Compound & System & Method & Remark & ¹⁴N nuclear quadrupole coupling constant [MHz] & Voronoi atomic spin population ρ [electrons] \\
\hline
beta-Si₃N₄ & Ge-for-N substitution, charge -2, spin 1/2, on the N site with 3 Si at a mean 1.74 Å, about Cs symmetry, nucleus: N with 3 Si at 1.74 to 1.75 Å, 2.67 Å from the atom with the most spin & r2SCAN on HSE06 geometries & this charge is never the stable one & -2.05 & 0.031 \\